Relaxed structures from a DFT study of MoO2(CH3C(O)CHC(CH2)O)(acac) adsorbed on Mo(111)

They can include metastable forms and reference structures, such as a clean host or a free molecule. Learned potentials proposed many of the starting structures, and made any amorphous part.

A slab (C10H13Mo109O6), relaxed in rev-vdW-DF2 with the first 54 atoms held:
138
Lattice="13.3588 0 0 -6.6794 11.5691 0 0 0 27.5" pbc="T T F"
Mo 0 2.571 6
Mo 4.453 2.571 6
Mo 8.906 2.571 6
Mo -2.226 6.427 6
Mo 2.227 6.427 6
Mo 6.679 6.427 6
Mo -4.453 10.284 6
Mo 0 10.284 6
Mo 4.453 10.284 6
Mo 2.227 1.286 6.909
Mo 6.679 1.286 6.909
Mo 11.132 1.286 6.909
Mo 0 5.142 6.909
Mo 4.453 5.142 6.909
Mo 8.906 5.142 6.909
Mo -2.226 8.998 6.909
Mo 2.226 8.998 6.909
Mo 6.679 8.998 6.909
Mo 0 0 7.818
Mo 4.453 0 7.818
Mo 8.906 0 7.818
Mo -2.227 3.856 7.818
Mo 2.226 3.856 7.818
Mo 6.679 3.856 7.818
Mo -4.453 7.713 7.818
Mo 0 7.713 7.818
Mo 4.453 7.713 7.818
Mo 0 2.571 8.727
Mo 4.453 2.571 8.727
Mo 8.906 2.571 8.727
Mo -2.226 6.427 8.727
Mo 2.227 6.427 8.727
Mo 6.679 6.427 8.727
Mo -4.453 10.284 8.727
Mo 0 10.284 8.727
Mo 4.453 10.284 8.727
Mo 2.227 1.286 9.636
Mo 6.679 1.286 9.636
Mo 11.132 1.286 9.636
Mo 0 5.142 9.636
Mo 4.453 5.142 9.636
Mo 8.906 5.142 9.636
Mo -2.226 8.998 9.636
Mo 2.226 8.998 9.636
Mo 6.679 8.998 9.636
Mo 0 0 10.545
Mo 4.453 0 10.545
Mo 8.906 0 10.545
Mo -2.227 3.856 10.545
Mo 2.226 3.856 10.545
Mo 6.679 3.856 10.545
Mo -4.453 7.713 10.545
Mo 0 7.713 10.545
Mo 4.453 7.713 10.545
Mo 2.223 6.426 11.45
Mo 0.002 2.584 11.466
Mo 4.451 2.582 11.458
Mo 8.909 2.568 11.469
Mo -2.223 6.422 11.473
Mo 6.674 6.426 11.47
Mo -4.449 10.275 11.459
Mo 0.012 10.273 11.472
Mo 4.438 10.281 11.463
Mo 2.224 1.28 12.371
Mo 6.694 1.275 12.363
Mo 11.146 1.277 12.385
Mo 0.009 5.133 12.4
Mo 8.9 5.136 12.394
Mo 4.436 5.16 12.355
Mo -2.226 8.988 12.391
Mo 2.24 8.989 12.392
Mo 6.68 9.003 12.354
Mo -6.672 11.56 13.237
Mo 4.475 0.016 13.252
Mo -2.216 3.85 13.317
Mo 6.663 3.849 13.303
Mo 2.224 3.877 13.298
Mo 0.025 7.695 13.316
Mo 4.455 7.716 13.279
Mo 8.879 7.717 13.303
Mo 2.222 11.562 13.314
Mo 4.435 2.576 14.117
Mo 8.894 2.561 14.235
Mo -2.236 6.41 14.226
Mo 6.66 6.456 14.217
Mo -4.44 10.293 14.184
Mo -0.039 10.287 14.223
Mo 4.484 10.263 14.216
Mo 0.043 2.559 14.255
Mo 2.24 6.411 14.253
Mo 2.223 1.241 15.012
Mo 11.18 1.268 15.01
Mo 8.875 5.139 15.027
Mo -2.238 8.98 15.008
Mo 6.701 1.281 15.075
Mo 4.52 5.119 15.123
Mo 2.238 9.059 15.125
Mo 6.71 9.063 15.108
Mo -0.055 5.089 15.163
Mo 8.959 0.04 15.779
Mo 4.402 0.056 15.81
Mo 6.649 3.822 15.818
Mo 11.068 3.792 15.77
Mo -4.375 7.657 15.761
Mo -0.044 7.696 15.809
Mo 2.318 3.734 15.878
Mo 4.533 7.739 15.903
Mo 6.656 11.557 15.916
Mo 2.163 6.589 16.856
O 6.133 2.117 17.005
O 0.253 5.981 17.006
O 1.465 8.45 16.987
C 4.849 1.635 17.355
C 5.072 4.792 17.367
C 6.856 9.696 17.486
C 3.763 2.598 17.626
C 3.86 4.007 17.605
C 5.844 8.639 17.637
H -4.348 9.961 17.667
H -1.569 10.994 17.687
H 5.956 4.305 17.843
O 2.65 4.681 17.754
H 5.011 5.782 17.82
O 6.492 11.008 17.777
O 3.834 7.484 17.874
H 6.284 7.665 17.885
C 4.438 8.742 17.886
H 4.047 10.847 17.873
H 8.459 8.268 17.971
H 2.887 2.187 18.138
C -5.155 9.349 18.095
C 4.944 0.42 18.248
H 2.612 9.797 18.253
C 3.693 9.935 18.387
H 4.04 0.278 18.857
H 5.833 0.459 18.898
H -5.182 9.507 19.19
H 3.895 10.087 19.463
